Formula & Symmetry & Functional & Result \\
\hline
BaCaZn$_{2}$Si$_{2}$ & No. 164 & HSE & calculated E$_{gap}$ 0.00 eV \\
AgAu5 & Cm & r²SCAN & nearest-neighbour Ag–Ag distance 2.85 Å; nearest-neighbour Au–Au distance 2.85 Å \\
LaNiSn$_{3}$ & No. 65 & r²SCAN & elastic stiffness constant C$_{44}$ 37.3 GPa; elastic stiffness constant C$_{55}$ 51.0 GPa; elastic stiffness constant C$_{66}$ 47.8 GPa \\
Cu$_{2}$PdGe & No. 119 & r²SCAN & hyperbolic spectral bandwidth Δ(ħω) 0.00 eV; mean interband ε″ (800–2500 nm) 30 \\
La$_{2}$Pt$_{3}$AgGa$_{4}$ & No. 115 & r²SCAN & volume-specific absorption cross-section σ$_{abs}$/V of a small sphere in H₂O (400–700 nm) 25 μm²/μm³; volume-specific absorption cross-section σ$_{abs}$/V of a small sphere in H₂O (700–1350 nm) 5.2 μm²/μm³ \\
K2ReBr5Cl & I4mm & HSE & calculated E$_{gap}$ 2.57 eV \\
Li4CoPtO6 & C2 & HSE & calculated minimum direct band gap 2.41 eV; bandgap calculated with spin–orbit coupling (SOC) 2.14 eV \\
Ba$_{2}$NdBiO$_{6}$ & No. 12 & r²SCAN & average QTAIM atomic volume of Ba 24.1 Å^3; average QTAIM atomic volume of Nd 16.0 Å^3; average QTAIM atomic volume of Bi 12.3 Å^3; average QTAIM atomic volume of O 15.1 Å^3 \\